We ran HSE06 on B substituting for Si neighboring Be substituting for Si in 4H-CSi (lowest formation energy configuration for each q) (remark: not checked against measurements) and found that its transition level ε(1−/0) measured from the VBM is 0.30 eV, its pressure coefficient of the (0/-1) charge transition level with respect to the valence band edge is 0 meV/GPa and its pressure coefficient of the depth of the (0/-1) charge transition level below the conduction band edge is 2 meV/GPa. When F substituting for O in monoclinic O2Zr (3-coordinate O site, mean O–Zr bond length 2.09 Å, spin-only moments 0 μB (charge +1) and 1 μB (charge 0)) is calculated with DD-r²SCAN, the transition level ε(0/1+) measured from the VBM is 5.53 eV and the transition level ε(0/1+) measured down from the CBM is 0.48 eV. When Al on Si's site next to interstitial F in α-quartz SiO2 (space group P3221) (in its lowest form at each charge) is calculated with HSEsol (remark: the pair may not be bound; not checked against measurements), the transition level ε(2−/1−) measured from the VBM is 3.43 eV, the pressure coefficient of the (-1/-2) charge transition level with respect to the valence band edge is 6 meV/GPa and the pressure coefficient of the depth of the (-1/-2) charge transition level below the conduction band edge is 98 meV/GPa. We ran r²SCAN with HSE06 band edges on Au substituting for Al in ordered Sc0.125Al0.875N (space group Cm) (ordered compound, not a random alloy, Wyckoff site 2a, 4 × N at d_avg = 1.91 Å) (remark: spin-orbit coupling matters here, and is left out; less sure for a partly filled d or f shell; the host's gap may be too narrow) and found that its transition level ε(0/1+) measured from the VBM is 1.40 eV, its transition level ε(0/1+) measured down from the CBM is 3.95 eV, its transition level ε(1−/0) measured from the VBM is 2.10 eV, its transition level ε(1−/0) measured down from the CBM is 3.24 eV, its transition level ε(2−/1−) measured from the VBM is 2.67 eV and its transition level ε(2−/1−) measured down from the CBM is 2.68 eV. We ran r2SCAN on a native Al interstitial in α-Al2O3 (space group R-3c) (total magnetization (μB): 1 for q = 0, 0 for q = -1, metastable minimum for q = -1) (remark: this method missed its lab check) and found that its transition level ε(1−/0) measured from the VBM is 6.79 eV and its transition level ε(1−/0) measured down from the CBM is 0.36 eV. When a nearest-neighbor C_S–C_S pair on opposite sides of a free-standing 2H-WS2 monolayer is calculated with rev-vdW-DF2 (remark: such values missed their lab check), the transition level ε(2−/1−) measured from the VBM is 1.97 eV, the transition level ε(2−/1−) measured down from the CBM is -0.11 eV and the ε(-1/-2) vs. vacuum is -3.96 eV. When Er substituting for Ge in ordered GeSe0.75S0.25 (space group P-1) (ordered alloy, 2i site coordinated by 1 S and 2 Se, mean distance 2.53 Å) is calculated with DD-RSH-CAM + a hydrogenic model with r²SCAN's band mass (remark: this method missed its lab check; 4f levels left out), the transition level ε(0/1+) measured from the VBM is 1.40 eV and the transition level ε(0/1+) measured down from the CBM is 0.01 eV. We ran r²SCAN with HSE06 band edges + a polaron self-interaction correction on Ag substituting for Al in ordered In0.5Al0.5P (space group P-4m2) (remark: may be too deep; less sure for a partly filled d or f shell; a charge may not be stable) and found that its transition level ε(2−/1−) measured from the VBM is 1.15 eV and its transition level ε(2−/1−) measured down from the CBM is 1.12 eV. We ran DD-r²SCAN on Fe substituting for Ga neighboring In substituting for Ga in wurtzite GaN (total magnetization (μB): 5 for q = 0, 4 for q = -1, metastable minimum for q = -1) and found that its transition level ε(1−/0) measured from the VBM is 3.09 eV and its transition level ε(1−/0) measured down from the CBM is 0.60 eV. When As substituting for F in rhombohedral FOY (space group R-3m) is calculated with HSE06 (remark: an unsure finite-size correction; the host's gap may be too narrow), the transition level ε(4+/6+) measured from the VBM is 1.70 eV and the transition level ε(4+/6+) measured down from the CBM is 4.94 eV. We ran DD-r²SCAN on Pd substituting for Mg in MgO (space group Fm-3m) (net spin moment: 2 μB for charge 0, 1 μB for charge -1) and found that its transition level ε(1−/0) measured from the VBM is 5.46 eV and its transition level ε(1−/0) measured down from the CBM is 3.17 eV. We ran DD-r²SCAN on Al substituting for Y neighboring N substituting for O in C-type O3Y2 (lowest formation energy configuration for each q) (remark: not checked against measurements) and found that its transition level ε(0/2+) measured from the VBM is 2.87 eV, its pressure coefficient of the (+2/0) charge transition level with respect to the valence band edge is -19 meV/GPa and its pressure coefficient of the depth of the (+2/0) charge transition level below the conduction band edge is 48 meV/GPa. When Mn in an interstitial position in orthorhombic O3PbZr is calculated with r²SCAN with HSE06 band edges (remark: a lower state may be missing; less sure for a partly filled d or f shell; a charge may not be stable; the host's gap is unsure), the transition level ε(1+/2+) measured from the VBM is 3.27 eV, the transition level ε(1+/2+) measured down from the CBM is 0.58 eV, the transition level ε(0/1+) measured from the VBM is 3.46 eV, the transition level ε(0/1+) measured down from the CBM is 0.39 eV, the transition level ε(1−/0) measured from the VBM is 3.51 eV and the transition level ε(1−/0) measured down from the CBM is 0.35 eV. We ran DD-r²SCAN on Mg substituting for Ti in tetragonal O3SrTi (net spin moment: 1 μB for charge -1, 0 μB for charge -2) (remark: one charge is never the lowest (negative U); depends on the cell's size; the host itself traps this carrier about as well; may include a distortion of the host itself) and found that its transition level ε(2−/1−) measured from the VBM is 0.50 eV and its transition level ε(2−/1−) measured down from the CBM is 3.25 eV. We ran r2SCAN on F substituting for O neighboring a Zn monovacancy in wurtzite OZn (net spin moment: 1 μB for charge 0, 0 μB for charge -1) (remark: this method missed its lab check) and found that its transition level ε(1−/0) measured from the VBM is 0.27 eV and its transition level ε(1−/0) measured down from the CBM is 0.99 eV. When C substituting for N neighboring Zn substituting for Al in w-AlN (lowest formation energy configuration for each q) is calculated with DD-r²SCAN (remark: the pair may not be bound; not checked against measurements), the transition level ε(2−/1−) measured from the VBM is 3.54 eV, the pressure coefficient of the (-1/-2) charge transition level with respect to the valence band edge is 7 meV/GPa and the pressure coefficient of the depth of the (-1/-2) charge transition level below the conduction band edge is 36 meV/GPa.